Computed values

monoclinic CoRu3Si4 (#6) was studied in r²SCAN (remark: doubtful: it includes the strain energy of another functional's geometry), where its ΔHf equals -0.53 eV per atom. rhombohedral Li2CaSi2O6 (#148) was studied in GGA-PBE, where its ΔHf equals -2.45 eV per atom. Within SevenNet-0 (machine-learned potential), trigonal CdPtSe2 (#164) is found to have a ΔHf of -0.20 eV per atom. Within GGA-PBEsol, cubic BaSrHf2O6 (#225) (remark: doubtful) is found to have a ΔHf of -3.48 eV per atom. Within PET-OMAD-S (machine-learned potential), tetragonal calcium magnesium silicide (#129) is found to have a ΔHf of -0.44 eV per atom. Within LDA, monoclinic PtAuNi2Si4 (#6) (remark: doubtful: it includes the strain energy of another functional's geometry) is found to have a ΔHf of -0.40 eV per atom. Within TPSS, monoclinic In4GaAlAs5P (#8) (remark: doubtful: it includes the strain energy of another functional's geometry) is found to have a ΔHf of -0.26 eV per atom. monoclinic SnCSi (#6) was studied in GGA-PBE, where its ΔHf equals 0.61 eV per atom. trigonal Re2Mo2S7Se (#156) was studied in PET-OMat-S (machine-learned potential) (remark: doubtful: it includes the strain energy of another functional's geometry), where its ΔHf equals -0.54 eV per atom. Within GGA-PBEsol, trigonal GeSi4C4Sn (#156) is found to have a ΔHf of 0.24 eV per atom. trigonal MgCd5Se3Te3 (#156) was studied in GGA-PBEsol, where its ΔHf equals -0.55 eV per atom. Within GGA-PBE, tetragonal TlInSSe (#123) is found to have a ΔHf of -0.31 eV per atom. tetragonal Ti2MnCo (#123) was studied in GGA-PBEsol, where its ΔHf equals -0.42 eV per atom. Within PET-MAD-S 1.6 (machine-learned potential), monoclinic In3B5As8 (#6) is found to have a ΔHf of 0.17 eV per atom. cubic NaPb2O6I (#225) was studied in GGA-PBE, where its ΔHf equals -0.91 eV per atom. tetragonal Cs2AuF4 (#139) was studied in PET-MAD-S 1.6 (machine-learned potential), where its ΔHf equals -2.15 eV per atom. tetragonal GeScInSe4 (#119) was studied in GGA-PBEsol, where its ΔHf equals -0.74 eV per atom. orthorhombic Mn3Co3Ge2 (#38) was studied in vdW-DF-cx (remark: doubtful: it includes the strain energy of another functional's geometry), where its ΔHf equals -0.06 eV per atom. Within GGA-PBE, La12Ni6Cd (Im-3) is found to have a ΔHf of -0.28 eV per atom. Within SevenNet-l3i5 (machine-learned potential), rhombohedral AlGaO3 (#155) is found to have a ΔHf of -2.41 eV per atom. Within GGA-PBEsol, ZrTiV4Si12 (P2) is found to have a ΔHf of -0.58 eV per atom. An isolated sheet of WTaS4 was studied in PET-OMat-S (machine-learned potential), where its ΔHf equals -0.95 eV per atom. Within MACE-MPA-0 (machine-learned potential), Sc3In2Al3N8 (Cm) is found to have a ΔHf of -1.02 eV per atom. MgCd3Zn2O6 (P3m1) (P3m1 order with 0% unlike pairs) was studied in GGA-PBE, where its ΔHf equals -1.38 eV per atom. Within GGA-PBEsol, MgCdSSe (R3m) is found to have a ΔHf of -0.91 eV per atom. Within PET-OMat-S (machine-learned potential), monoclinic Ni2TeCS2 (#4) is found to have a ΔHf of 0.19 eV per atom. Within GGA-PBE, PtPd4RuSi3 (Pm) (remark: doubtful: it includes the strain energy of another functional's geometry) is found to have a ΔHf of -0.57 eV per atom. Within r²SCAN, orthorhombic WHfO4 (#65) (remark: doubtful: it includes the strain energy of another functional's geometry) is found to have a ΔHf of -2.74 eV per atom. trigonal SrMg2As2 (#164) was studied in GGA-PBE, where its ΔHf equals -0.96 eV per atom. Within r²SCAN, cubic boron monophosphide (#225) is found to have a ΔHf of 0.73 eV per atom. As measured, BP (cubic, F-43m) has a formation enthalpy of -115.5 kJ/mol, or -0.5985 eV/atom (298 K). Within GGA-PBE, Ti2V2Si3Ge (Pmmm) is found to have a ΔHf of -0.37 eV per atom. orthorhombic MgCoO2 (#47) was studied in LDA, where its ΔHf equals -1.89 eV per atom.